First-principles data

* YGa3 (Pm-3m): MACE-MPA-0 (machine-learned potential) E_f -0.55 eV/atom
* SnTiSr2O6 (I4/m), biaxial ε∥ = +1.2%, (001) plane: MACE-MPA-0 (machine-learned potential) volume 13.1 A^3/atom